Simulation summary

formula & case & theory & remark & layer-averaged cation Bader charge (cation layer 19) [e] & layer-averaged cation Bader charge (cation layer 20) [e] & layer-averaged cation Bader charge (cation layer 21) [e] \\
\hline
short-circuited thin-film capacitor of (001)-oriented P4mm BaTiO$_{3}$ contacted by the SrO planes of two SrRuO$_{3}$(001) electrodes & 21 cation planes thick, ending in TiO2, cubic perovskite SrRuO3 strained to fit the film, abrupt single-domain model, planes counted from the interface that the polarization points away from & r2SCAN+rVV10 & not checked against measurements & 2.30 & 1.56 & 2.29 \\